DFT results

Task: estimate the r2SCAN+U result for Ba2NiIrO6 (space group P3m1) (remark: the magnetic order is undecided).
Answer: magnetic moment 0.21 μB per atom

Task: estimate the r2SCAN result for monoclinic CaHf4N6 (space group C2).
Answer: magnetic moment 0.00 μB per atom

Task: estimate the r2SCAN+U result for tetragonal SrV4O9 (space group P4/n) (remark: the magnetic order is undecided).
Answer: magnetic moment 0.00 μB per atom

Q: What does r2SCAN give for tetragonal Co8Ir (space group I4/mmm)?
A: The magnetic moment is 1.78 μB per atom.

Task: estimate the r2SCAN result for hexagonal Pt2SnSb (space group P-6m2).
Answer: magnetic moment 0.00 μB per atom

Task: estimate the r2SCAN result for orthorhombic Hf18Si19 (space group Pmma).
Answer: magnetic moment 0.00 μB per atom

Q: What does r2SCAN+rVV10 give for cubic thulium antimonide (space group Fm-3m) (remark: 4f moments left out)?
A: The magnetic moment is 0.00 μB per atom.

Q: What does r2SCAN+rVV10 give for rhombohedral GaVI3 (space group R3c)?
A: The magnetic moment is 0.60 μB per atom.

Q: What does r2SCAN give for trigonal Lu3O (space group P-3m1)?
A: The magnetic moment is 0.00 μB per atom.

Task: estimate the r2SCAN result for cubic Ba2ScTeO6 (space group Fm-3m) (remark: the magnetic order is undecided).
Answer: magnetic moment 0.00 μB per atom

Task: estimate the r2SCAN+rVV10 result for monoclinic BaNb3Te3 (space group P2_1/m) (remark: the magnetic order is undecided).
Answer: magnetic moment 0.00 μB per atom

Task: estimate the r2SCAN result for LiB6N4 (space group P-3m1) (remark: the magnetic order is undecided).
Answer: magnetic moment 0.03 μB per atom

Q: What does r2SCANh give for monoclinic MgCdSi2As4 (space group Pc)?
A: The magnetic moment is 0.00 μB per atom.

Task: estimate the r2SCAN result for Ba2PbCeO6 (space group P21/c).
Answer: magnetic moment 0.00 μB per atom

Task: estimate the r2SCAN+rVV10 result for cubic Mn3AlN (space group Pm-3m).
Answer: magnetic moment 0.00 μB per atom

Q: What does r2SCAN+rVV10 give for orthorhombic CuAu2TaTe4 (space group I222)?
A: The magnetic moment is 0.00 μB per atom.

Task: estimate the HSE06 result for tetragonal Cd4TeSe3 (space group I-42m).
Answer: magnetic moment 0.00 μB per atom

Task: estimate the HSE06 result for Rb3W2O8 (space group C2/m) (remark: the magnetic order is undecided).
Answer: magnetic moment 0.08 μB per atom

Q: What does PBEsol give for Nd5AgCdBi (space group Fmmm) (remark: 4f moments left out)?
A: The magnetic moment is 0.00 μB per atom.

Q: What does HSE06 give for BiGaO3 (space group Pcca)?
A: The magnetic moment is 0.00 μB per atom.

Q: What does r2SCAN give for monoclinic MgCd4O5 (space group C2/m)?
A: The magnetic moment is 0.00 μB per atom.

Q: What does r2SCAN+rVV10 give for olivine magnesium orthogermanate?
A: The magnetic moment is 0.00 μB per atom.

Task: estimate the r2SCANh result for triclinic LaBi3Ge5HBO17 (space group P1).
Answer: magnetic moment 0.00 μB per atom

Q: What does r2SCAN+rVV10 give for orthorhombic Zr2S (space group Pnma)?
A: The magnetic moment is 0.00 μB per atom.